First-principles data

PBE0 gives triclinic Pb8Ge7MoF48 (P-1) (remark: the magnetic order is undecided) a magnetization M of 0.03 Bohr magnetons per atom.
r2SCAN meta-GGA gives rhombohedral lanthanum nickel osmium oxide (La2NiOsO6) (R-3) a magnetization M of 0.00 Bohr magnetons per atom.
r2SCAN+rVV10 predicts that Cd2Zn2Te3Se (C2) has a magnetization M of 0.00 Bohr magnetons per atom.
r2SCAN meta-GGA gives Pb2HfF8 (C2/m) a magnetization M of 0.00 Bohr magnetons per atom.
r2SCAN meta-GGA predicts that tetragonal Sc-Pd-In compound ScPd4In3 (I4/mmm) has a magnetization M of 0.00 Bohr magnetons per atom.
r2SCAN+U gives orthorhombic barium lead copper oxide (Ba7PbCu24O32) (Fmmm) a magnetization M of 0.00 Bohr magnetons per atom.
r2SCAN meta-GGA gives hexagonal hafnium zirconium nitride (Hf6Zr3N) (P63/mcm) a magnetization M of 0.00 Bohr magnetons per atom.
r2SCAN meta-GGA predicts that MgNb2B6 (P6/mmm) has a magnetization M of 0.00 Bohr magnetons per atom.
r2SCAN meta-GGA gives Rh2NbAl (Fm-3m) a magnetization M of 0.27 Bohr magnetons per atom.
r2SCAN meta-GGA predicts that hexagonal titanium tantalum silicide (TiTaSi) (P-62m) has a magnetization M of 0.00 Bohr magnetons per atom.
r2SCAN+rVV10 gives Ca4Cd3Pb (I4/mmm) a magnetization M of 0.00 Bohr magnetons per atom.
r2SCAN meta-GGA predicts that LiTbCu2P2 (P-3m1) (remark: 4f moments left out) has a magnetization M of 0.00 Bohr magnetons per atom.
HSE06+D3 gives orthorhombic distrontium germanide (Sr2Ge) (Pnma) a magnetization M of 0.00 Bohr magnetons per atom.
DFT (PBEsol) predicts that orthorhombic yttrium scandium antimonide (YSc2Sb) (Cmcm) has a magnetization M of 0.00 Bohr magnetons per atom.
r2SCAN meta-GGA predicts that orthorhombic Sc3SbTe2 (Immm) has a magnetization M of 0.00 Bohr magnetons per atom.
r2SCAN meta-GGA predicts that Hf2Te3 (R-3) has a magnetization M of 0.00 Bohr magnetons per atom.